r²SCAN gives chromium niobate (Cmcm) (in the unit cell of CrVO4) a magnetic moment per atom of 0.50 Bohr magnetons per atom.
GGA-PBE predicts that RuMoP (P-62m) (in the unit cell of ZrMoP) has a magnetic moment per atom of 0.15 Bohr magnetons per atom.
RPBE gives CoPd (P-6m2) a magnetic moment per atom of 1.12 Bohr magnetons per atom. As measured, CoPd (phase not stated) has a saturation moment per atom of 1.16 μB.
GGA-PBE predicts that Fe4Co3Ni (Cmmm) has a magnetic moment per atom of 2.13 Bohr magnetons per atom.
GGA-PBE gives Mn2AlAs3 (P-6m2) (P = 3 GPa) a magnetic moment per atom of 0.91 Bohr magnetons per atom.
r²SCAN predicts that VFe5Sn2Ge2 (Cm) (remark: doubtful) has a magnetic moment per atom of 1.00 Bohr magnetons per atom.
GGA-PBEsol predicts that Ni20B6Sn3 (Fm-3m) (+1.5% strain applied along the [111] axis) (remark: doubtful) has a magnetic moment per atom of 0.03 Bohr magnetons per atom.
GGA-PBE predicts that Mo6Co4Ni2B (Fd-3m) has a magnetic moment per atom of 0.00 Bohr magnetons per atom.
GGA-PBEsol predicts that Mn3Ni2AgP3 (Amm2) (ε_biax = +0.8% in the (001) plane) has a magnetic moment per atom of 0.73 Bohr magnetons per atom.
GGA-PBE gives Co3AlB2 (P6_422) a magnetic moment per atom of 0.11 Bohr magnetons per atom.
HSE03 predicts that a free-standing 2D crystal of NiClI (in-plane strain: +1%, biaxial) has a magnetic moment per atom of 0.67 Bohr magnetons per atom.
GGA-PBE gives EuO (Fm-3m) a magnetic moment per atom of 3.47 Bohr magnetons per atom. Measurements on it find a saturation moment per atom of 3.45 μB.
vdW-DF gives MnAuNiIn (F-43m) (sheared by +3.38% between the [110] and [001] axes) a magnetic moment per atom of 1.00 Bohr magnetons per atom.
GGA-PBEsol gives samarium monosulfide (Fm-3m) (+2% strain along the [110] axis, no transverse cell relaxation) a magnetic moment per atom of 2.93 Bohr magnetons per atom.
GGA-PBE gives FeNi2Ge (P4/mmm) (remark: not the ground state) a magnetic moment per atom of 0.61 Bohr magnetons per atom.
GGA-PBE gives Heusler FeCo2Ge (Fm-3m) (at 5 GPa) a magnetic moment per atom of 1.37 Bohr magnetons per atom. In experiments on FeCo2Ge (L2_1, Fm-3m) at ambient pressure, the saturation moment per atom is 1.43 μB.